Computed values

compound; space group; case; theory; remark; result
monoclinic HfO2; P21/c; W migration by the interstitial mechanism, path: the lowest for long-range travel along one line, charge +2; HSE; "a change of spin could lower the barrier; a rival form or path lies close; not checked against measurements"; "migration volume ΔV_m = ∂E_m/∂P 5.3 Å3; strain derivative of the migration barrier for biaxial strain in the (001) plane (tensile positive) -214 meV/%; strain derivative of the migration barrier for uniaxial stress along [100] (tensile strain positive) -11 meV/%"
bixbyite diindium trioxide; Ia-3; diffusion of In-site Zr via In vacancies, path: the lowest for long-range travel, charge -2; HSE; "a rival form or path lies close; not checked against measurements"; "migration volume ΔV_m = ∂E_m/∂P -1.8 Å3; lowest slope of migration energy vs. tensile biaxial strain in the (001) plane among hop orientations -132 meV/%; dE_m/dε for in-plane biaxial strain, (001) plane (ε > 0 in tension, max. over orientations) 131 meV/%; smallest signed change in migration barrier per unit tensile strain over all orientations, uniaxial stress along [110] -73 meV/%; highest change in migration barrier per unit tensile strain over all orientations, uniaxial stress along [110] 108 meV/%"